Simulation summary

| formula | space group | case | method | remark | result |
|---|---|---|---|---|---|
| Al2SeS | P2/m | - | AM05 | - | average electron effective mass 1.11 m_e |
| sodium hexafluoroiridate(IV) (Na2IrF6) | P-31m | at 7.5 GPa | DFT-r2SCAN | doubtful: the run may have ended in a false, metastable or unconverged electronic or spin state | volume change -11.12 % |
| EuGe2NiSn | I4mm | on the lattice of CaNiSnGe2 | DFT-PBEsol | - | average nearest-neighbor distance ⟨dNN⟩ 2.550 Å; average nearest-neighbor distance at the 17-coordinate Eu site 3.370 Å |
| AgCuSb2Se4 | Pmn21 | - | DFT-r2SCAN | - | hole effective mass (harmonic mean over directions) 0.771 m_e |